ZrO2 in the tetragonal P42/nmc structure with Y replacing 6.25% of the cations, charge-balanced by vacancies on 1.56% of the O sites, epitaxial constraint: polar phase (001), biaxial strain +1%, orientation of lowest energy for this phase, 1 SQS, Zr30Y2O63 | LDA (remark: not checked against measurements) | ε∞ (mean) 5.43
t-phase (P42/nmc) Hf0.5Zr0.5O2 with Ge dopants on 3.12% of cation sites and non-charge-compensating vacancies on 3.12% of O sites, zero stress, one Zr16Hf15GeO62 special quasirandom structure (SQS) | r²SCAN+rVV10 (remark: not checked against measurements) | ε∞ (mean) 5.31